## BaAu in Pnma, r2SCAN-relaxed structure, b < c < a
HSE06 + Boltzmann transport with a constant relaxation time results
remark: the same calculation in r2SCAN missed its lab check on Hall coefficients for a constant mean free path; the mean Hall coefficient's sign depends on the scattering that is assumed
ordinary weak-field Hall coefficient at 295 K (negative if electron-like) (field along a): 4.29 ×10⁻¹⁰ m³/C
ordinary weak-field Hall coefficient at 295 K (negative if electron-like) (field along b): -3.23 ×10⁻¹⁰ m³/C
ordinary weak-field Hall coefficient at 295 K (negative if electron-like) (field along c): 10.5 ×10⁻¹⁰ m³/C
ordinary weak-field Hall coefficient at 295 K (negative if electron-like) (averaged over directions): 3.84 ×10⁻¹⁰ m³/C

## La5Ru2 in C2/c, r2SCAN-relaxed structure, b < c < a
LAK + Boltzmann transport with a constant mean free path results
remark: the same calculation in r2SCAN missed its lab check
ordinary weak-field Hall coefficient at 295 K (negative if electron-like) (averaged over directions): 0.985 ×10⁻¹⁰ m³/C

## half-Heusler MgPdSb in F-43m, r2SCAN lattice parameters and atomic positions
r²SCAN + spin-orbit coupling + Boltzmann transport with a constant mean free path results
remark: the same calculation in r2SCAN missed its lab check
ordinary weak-field Hall coefficient at 295 K (negative if electron-like): 2.58 ×10⁻¹⁰ m³/C

## rhodplumsite (Rh3Pb2S2), r2SCAN lattice parameters and atomic positions
r²SCAN + Boltzmann transport with a constant mean free path results
remark: this method missed its lab check
ordinary weak-field Hall coefficient at 295 K (negative if electron-like) (field along a): -6.53 ×10⁻¹⁰ m³/C
ordinary weak-field Hall coefficient at 295 K (negative if electron-like) (field along c): -2.96 ×10⁻¹⁰ m³/C
ordinary weak-field Hall coefficient at 295 K (negative if electron-like) (averaged over directions): -5.34 ×10⁻¹⁰ m³/C

## SrAuSi3 in I4mm, r2SCAN lattice parameters and atomic positions
PBEsol + Boltzmann transport with a constant relaxation time results
remark: the same calculation in r2SCAN missed its lab check on Hall coefficients for a constant mean free path; so anisotropic that a polycrystal's value can lie far from the mean
ordinary weak-field Hall coefficient at 295 K (negative if electron-like) (field along a): 5.66 ×10⁻¹⁰ m³/C
ordinary weak-field Hall coefficient at 295 K (negative if electron-like) (field along c): 5.88 ×10⁻¹⁰ m³/C
ordinary weak-field Hall coefficient at 295 K (negative if electron-like) (averaged over directions): 5.74 ×10⁻¹⁰ m³/C

## LiIr3 in Imm2, geometry optimized at the r²SCAN level, axis convention a < c < b
LAK + Boltzmann transport with a constant mean free path results
remark: the same calculation in r2SCAN missed its lab check
ordinary weak-field Hall coefficient at 295 K (negative if electron-like) (field along a): 1.71 ×10⁻¹⁰ m³/C
ordinary weak-field Hall coefficient at 295 K (negative if electron-like) (field along b): 0.556 ×10⁻¹⁰ m³/C
ordinary weak-field Hall coefficient at 295 K (negative if electron-like) (field along c): 2.04 ×10⁻¹⁰ m³/C
ordinary weak-field Hall coefficient at 295 K (negative if electron-like) (averaged over directions): 1.44 ×10⁻¹⁰ m³/C

## La3Ga in Pm-3m, r2SCAN lattice parameters and atomic positions
r²SCAN + spin-orbit coupling + Boltzmann transport with a constant relaxation time results
remark: the same calculation in r2SCAN missed its lab check on Hall coefficients for a constant mean free path; the lattice has imaginary phonons at 295 K in one or more functionals
ordinary weak-field Hall coefficient at 295 K (negative if electron-like): -0.971 ×10⁻¹⁰ m³/C

## MoSn2 in P6222, r2SCAN lattice parameters and atomic positions
r²SCAN + spin-orbit coupling + Boltzmann transport with a constant mean free path results
remark: the same calculation in r2SCAN missed its lab check; so anisotropic that a polycrystal's value can lie far from the mean
ordinary weak-field Hall coefficient at 295 K (negative if electron-like) (field along a): 12.5 ×10⁻¹⁰ m³/C
ordinary weak-field Hall coefficient at 295 K (negative if electron-like) (field along c): -10.4 ×10⁻¹⁰ m³/C
ordinary weak-field Hall coefficient at 295 K (negative if electron-like) (averaged over directions): 4.88 ×10⁻¹⁰ m³/C

## Mg5Hg3 in P63/mcm, r2SCAN structure
LAK + Boltzmann transport with a constant mean free path results
remark: the same calculation in r2SCAN missed its lab check
ordinary weak-field Hall coefficient at 295 K (negative if electron-like) (field along a): 4.66 ×10⁻¹⁰ m³/C
ordinary weak-field Hall coefficient at 295 K (negative if electron-like) (field along c): 3.85 ×10⁻¹⁰ m³/C
ordinary weak-field Hall coefficient at 295 K (negative if electron-like) (averaged over directions): 4.39 ×10⁻¹⁰ m³/C

## SrCd in Pm-3m
r²SCAN + Boltzmann transport with electron-phonon scattering results
remark: this method missed its lab check on Hall coefficients for a constant mean free path
ordinary weak-field Hall coefficient at 295 K (negative if electron-like): 0.696 ×10⁻¹⁰ m³/C
phonon-limited Hall mobility at 295 K: 3.6 cm²/(V s)

## Mo2C in Pbcn, r2SCAN structure, axes a < c < b
HSE06 + Boltzmann transport with a constant relaxation time results
remark: the same calculation in r2SCAN missed its lab check on Hall coefficients for a constant mean free path
ordinary weak-field Hall coefficient at 295 K (negative if electron-like) (field along a): -3.62 ×10⁻¹⁰ m³/C
ordinary weak-field Hall coefficient at 295 K (negative if electron-like) (field along b): 0.193 ×10⁻¹⁰ m³/C
ordinary weak-field Hall coefficient at 295 K (negative if electron-like) (field along c): -2.28 ×10⁻¹⁰ m³/C
ordinary weak-field Hall coefficient at 295 K (negative if electron-like) (averaged over directions): -1.90 ×10⁻¹⁰ m³/C

## FeSi-type RhSn, r2SCAN lattice parameters and atomic positions
PBEsol + Boltzmann transport with a constant relaxation time results
remark: the same calculation in r2SCAN missed its lab check on Hall coefficients for a constant mean free path; the mean Hall coefficient's sign depends on the scattering that is assumed
ordinary weak-field Hall coefficient at 295 K (negative if electron-like): 12.7 ×10⁻¹⁰ m³/C

## CaHgPb in P63/mmc, r2SCAN structure
r²SCAN + Boltzmann transport with a constant relaxation time results
remark: this method missed its lab check on Hall coefficients for a constant mean free path
ordinary weak-field Hall coefficient at 295 K (negative if electron-like) (field along a): -4.58 ×10⁻¹⁰ m³/C
ordinary weak-field Hall coefficient at 295 K (negative if electron-like) (field along c): -6.04 ×10⁻¹⁰ m³/C
ordinary weak-field Hall coefficient at 295 K (negative if electron-like) (averaged over directions): -5.07 ×10⁻¹⁰ m³/C

## Cs2Cu5Se4 in Cmcm, r2SCAN structure, axes a < c < b
r²SCAN + spin-orbit coupling + Boltzmann transport with a constant mean free path results
remark: the same calculation in r2SCAN missed its lab check; a component's sign depends on the scattering that is assumed; so anisotropic that a polycrystal's value can lie far from the mean; numerically unsure, as it hardly conducts in one direction
ordinary weak-field Hall coefficient at 295 K (negative if electron-like) (field along a): 151 ×10⁻¹⁰ m³/C
ordinary weak-field Hall coefficient at 295 K (negative if electron-like) (field along b): 14.9 ×10⁻¹⁰ m³/C
ordinary weak-field Hall coefficient at 295 K (negative if electron-like) (field along c): 14.5 ×10⁻¹⁰ m³/C
ordinary weak-field Hall coefficient at 295 K (negative if electron-like) (averaged over directions): 60.2 ×10⁻¹⁰ m³/C

## filled skutterudite LaOs4As12, r2SCAN lattice parameters and atomic positions
PBEsol + Boltzmann transport with a constant mean free path results
remark: the same calculation in r2SCAN missed its lab check
ordinary weak-field Hall coefficient at 295 K (negative if electron-like): 15.5 ×10⁻¹⁰ m³/C

## Mo2As3 in C2/m, r2SCAN-relaxed structure, b < c < a
r²SCAN + spin-orbit coupling + Boltzmann transport with a constant relaxation time results
remark: the same calculation in r2SCAN missed its lab check on Hall coefficients for a constant mean free path; a component's sign depends on the scattering that is assumed; so anisotropic that a polycrystal's value can lie far from the mean
ordinary weak-field Hall coefficient at 295 K (negative if electron-like) (averaged over directions): 7.27 ×10⁻¹⁰ m³/C

## NiAs-type RhBi in P63/mmc, r2SCAN lattice parameters and atomic positions
HSE06 + Boltzmann transport with a constant relaxation time results
remark: the same calculation in r2SCAN missed its lab check on Hall coefficients for a constant mean free path; the lattice has imaginary phonons at 295 K in one or more functionals; the mean Hall coefficient's sign depends on the scattering that is assumed
ordinary weak-field Hall coefficient at 295 K (negative if electron-like) (field along a): 0.450 ×10⁻¹⁰ m³/C
ordinary weak-field Hall coefficient at 295 K (negative if electron-like) (field along c): 0.932 ×10⁻¹⁰ m³/C
ordinary weak-field Hall coefficient at 295 K (negative if electron-like) (averaged over directions): 0.610 ×10⁻¹⁰ m³/C

## MgPt5P in P4/mmm, r2SCAN lattice parameters and atomic positions
HSE06 + Boltzmann transport with a constant relaxation time results
remark: the same calculation in r2SCAN missed its lab check on Hall coefficients for a constant mean free path
ordinary weak-field Hall coefficient at 295 K (negative if electron-like) (field along a): 3.98 ×10⁻¹⁰ m³/C
ordinary weak-field Hall coefficient at 295 K (negative if electron-like) (field along c): 1.17 ×10⁻¹⁰ m³/C
ordinary weak-field Hall coefficient at 295 K (negative if electron-like) (averaged over directions): 3.04 ×10⁻¹⁰ m³/C

## nisbite (nickel diantimonide), geometry optimized at the r²SCAN level, axis convention c < a < b
PBEsol + Boltzmann transport with a constant relaxation time results
remark: the same calculation in r2SCAN missed its lab check on Hall coefficients for a constant mean free path; the mean Hall coefficient's sign depends on the scattering that is assumed
ordinary weak-field Hall coefficient at 295 K (negative if electron-like) (field along a): 1.38 ×10⁻¹⁰ m³/C
ordinary weak-field Hall coefficient at 295 K (negative if electron-like) (field along b): 2.48 ×10⁻¹⁰ m³/C
ordinary weak-field Hall coefficient at 295 K (negative if electron-like) (field along c): -0.229 ×10⁻¹⁰ m³/C
ordinary weak-field Hall coefficient at 295 K (negative if electron-like) (averaged over directions): 1.21 ×10⁻¹⁰ m³/C

## Lu3Ge4 in Cmcm, r2SCAN-relaxed structure, a < b < c
HSE06 + Boltzmann transport with a constant mean free path results
remark: the same calculation in r2SCAN missed its lab check
ordinary weak-field Hall coefficient at 295 K (negative if electron-like) (field along a): 1.79 ×10⁻¹⁰ m³/C
ordinary weak-field Hall coefficient at 295 K (negative if electron-like) (field along b): 10.5 ×10⁻¹⁰ m³/C
ordinary weak-field Hall coefficient at 295 K (negative if electron-like) (field along c): 6.11 ×10⁻¹⁰ m³/C
ordinary weak-field Hall coefficient at 295 K (negative if electron-like) (averaged over directions): 6.13 ×10⁻¹⁰ m³/C

## Chevrel-phase YMo6S8 in R-3, r2SCAN lattice parameters and atomic positions
PBEsol + Boltzmann transport with a constant relaxation time results
remark: the same calculation in r2SCAN missed its lab check on Hall coefficients for a constant mean free path; so anisotropic that a polycrystal's value can lie far from the mean
ordinary weak-field Hall coefficient at 295 K (negative if electron-like) (field along a): 12.5 ×10⁻¹⁰ m³/C
ordinary weak-field Hall coefficient at 295 K (negative if electron-like) (field along c): 57.3 ×10⁻¹⁰ m³/C
ordinary weak-field Hall coefficient at 295 K (negative if electron-like) (averaged over directions): 27.4 ×10⁻¹⁰ m³/C

## CsCl-type ScPt, r2SCAN lattice parameters and atomic positions
r²SCAN + Boltzmann transport with a constant mean free path results
remark: this method missed its lab check; the lattice has imaginary phonons at 295 K in one or more functionals; the bands' parts of the mean Hall coefficient nearly cancel, so unequal scattering could change even its sign
ordinary weak-field Hall coefficient at 295 K (negative if electron-like): -0.190 ×10⁻¹⁰ m³/C

## YCuSi in P63/mmc, r2SCAN lattice parameters and atomic positions
r²SCAN + Boltzmann transport with a constant mean free path results
remark: this method missed its lab check; the mean Hall coefficient's sign depends on the scattering that is assumed
ordinary weak-field Hall coefficient at 295 K (negative if electron-like) (field along a): -6.64 ×10⁻¹⁰ m³/C
ordinary weak-field Hall coefficient at 295 K (negative if electron-like) (field along c): -5.61 ×10⁻¹⁰ m³/C
ordinary weak-field Hall coefficient at 295 K (negative if electron-like) (averaged over directions): -6.30 ×10⁻¹⁰ m³/C

## PdAsS in P213, r2SCAN lattice parameters and atomic positions
r²SCAN + spin-orbit coupling + Boltzmann transport with a constant relaxation time results
remark: the same calculation in r2SCAN missed its lab check on Hall coefficients for a constant mean free path; the mean Hall coefficient's sign depends on the scattering that is assumed
ordinary weak-field Hall coefficient at 295 K (negative if electron-like): -4.56 ×10⁻¹⁰ m³/C

## LuAg2 in I4/mmm, r2SCAN lattice parameters and atomic positions
r²SCAN + Boltzmann transport with a constant mean free path results
remark: this method missed its lab check
ordinary weak-field Hall coefficient at 295 K (negative if electron-like) (field along a): -3.06 ×10⁻¹⁰ m³/C
ordinary weak-field Hall coefficient at 295 K (negative if electron-like) (field along c): 3.14 ×10⁻¹⁰ m³/C
ordinary weak-field Hall coefficient at 295 K (negative if electron-like) (averaged over directions): -0.995 ×10⁻¹⁰ m³/C

## NiAs-type rhodium monotelluride, r2SCAN lattice parameters and atomic positions
PBEsol + Boltzmann transport with a constant mean free path results
remark: the same calculation in r2SCAN missed its lab check; the mean Hall coefficient's sign depends on the scattering that is assumed
ordinary weak-field Hall coefficient at 295 K (negative if electron-like) (field along a): -0.148 ×10⁻¹⁰ m³/C
ordinary weak-field Hall coefficient at 295 K (negative if electron-like) (field along c): -0.905 ×10⁻¹⁰ m³/C
ordinary weak-field Hall coefficient at 295 K (negative if electron-like) (averaged over directions): -0.400 ×10⁻¹⁰ m³/C

## A15 Nb3Ga in Pm-3n, r2SCAN structure
PBEsol + Boltzmann transport with a constant relaxation time results
remark: the same calculation in r2SCAN missed its lab check on Hall coefficients for a constant mean free path; the lattice has imaginary phonons at 295 K in one or more functionals; the mean Hall coefficient's sign depends on the scattering that is assumed
ordinary weak-field Hall coefficient at 295 K (negative if electron-like): 0.386 ×10⁻¹⁰ m³/C

## hafnium indium carbide MAX phase
r²SCAN + Boltzmann transport with electron-phonon scattering results
remark: this method missed its lab check on Hall coefficients for a constant mean free path; so anisotropic that a polycrystal's value can lie far from the mean
ordinary weak-field Hall coefficient at 295 K (negative if electron-like) (field along a): -1.33 ×10⁻¹⁰ m³/C
ordinary weak-field Hall coefficient at 295 K (negative if electron-like) (field along c): 1.95 ×10⁻¹⁰ m³/C
ordinary weak-field Hall coefficient at 295 K (negative if electron-like) (averaged over directions): -0.238 ×10⁻¹⁰ m³/C
phonon-limited Hall mobility at 295 K (from the means over directions): 1.9 cm²/(V s)

## YNiAl3 in Pnma, r2SCAN structure, axes b < a < c
HSE06 + Boltzmann transport with a constant mean free path results
remark: the same calculation in r2SCAN missed its lab check; a component's sign depends on the scattering that is assumed; so anisotropic that a polycrystal's value can lie far from the mean
ordinary weak-field Hall coefficient at 295 K (negative if electron-like) (field along a): 2.57 ×10⁻¹⁰ m³/C
ordinary weak-field Hall coefficient at 295 K (negative if electron-like) (field along b): 6.52 ×10⁻¹⁰ m³/C
ordinary weak-field Hall coefficient at 295 K (negative if electron-like) (field along c): -0.372 ×10⁻¹⁰ m³/C
ordinary weak-field Hall coefficient at 295 K (negative if electron-like) (averaged over directions): 2.90 ×10⁻¹⁰ m³/C

## PbNbS2 in P63/mmc, r2SCAN lattice parameters and atomic positions
PBEsol + Boltzmann transport with a constant relaxation time results
remark: the same calculation in r2SCAN missed its lab check on Hall coefficients for a constant mean free path; so anisotropic that a polycrystal's value can lie far from the mean
ordinary weak-field Hall coefficient at 295 K (negative if electron-like) (field along a): 2.92 ×10⁻¹⁰ m³/C
ordinary weak-field Hall coefficient at 295 K (negative if electron-like) (field along c): 1.22 ×10⁻¹⁰ m³/C
ordinary weak-field Hall coefficient at 295 K (negative if electron-like) (averaged over directions): 2.35 ×10⁻¹⁰ m³/C

## YMgZn in P-62m, r2SCAN lattice parameters and atomic positions
LAK + Boltzmann transport with a constant relaxation time results
remark: the same calculation in r2SCAN missed its lab check on Hall coefficients for a constant mean free path; so anisotropic that a polycrystal's value can lie far from the mean
ordinary weak-field Hall coefficient at 295 K (negative if electron-like) (field along a): 1.60 ×10⁻¹⁰ m³/C
ordinary weak-field Hall coefficient at 295 K (negative if electron-like) (field along c): 13.3 ×10⁻¹⁰ m³/C
ordinary weak-field Hall coefficient at 295 K (negative if electron-like) (averaged over directions): 5.50 ×10⁻¹⁰ m³/C

## Ru4Al3B2 in P4/mmm, r2SCAN lattice parameters and atomic positions
r²SCAN + spin-orbit coupling + Boltzmann transport with a constant relaxation time results
remark: the same calculation in r2SCAN missed its lab check on Hall coefficients for a constant mean free path; the mean Hall coefficient's sign depends on the scattering that is assumed; so anisotropic that a polycrystal's value can lie far from the mean
ordinary weak-field Hall coefficient at 295 K (negative if electron-like) (field along a): 2.46 ×10⁻¹⁰ m³/C
ordinary weak-field Hall coefficient at 295 K (negative if electron-like) (field along c): 1.93 ×10⁻¹⁰ m³/C
ordinary weak-field Hall coefficient at 295 K (negative if electron-like) (averaged over directions): 2.28 ×10⁻¹⁰ m³/C